Within LDA, Zr<sub>2</sub>InB [P6<sub>3</sub>/mmc] is found to have a DOS within ~0.2 eV of E<sub>F</sub> of 0.733 states/eV per atom.